Calculated properties

When Sn substituting for Ga in IrPdCuGa (F-43m) (1 in 8) is calculated with LDA, the average DOS within approximately ±0.4 eV of the Fermi level is 0.381 states/eV per atom.